First-principles data

## trigonal CsKHfF₆ [P3m1], -1.2% (0001) biaxial strain
HSE06@PBE results
calculated band gap: 9.59 eV

## InGaAl4N6 [P3m1], +2.4% biaxial strain in the (11-20) plane, other dimensions held
HSE06@PBE results
calculated band gap: 2.31 eV

## β-quartz silicon(IV) oxide, -1.5% (0001) biaxial strain
DFT (PBEsol) results
calculated band gap: 5.56 eV
observed: unstrained SiO2 (quartz, P3121): band gap 9.0 eV (approximate)

## 15R-SiC [R3m], -0.5% biaxial strain in the (0001) plane
HSE06 hybrid DFT results
calculated band gap: 2.86 eV
observed: unstrained SiC (15R, R3m): band gap 3.0 eV (indirect)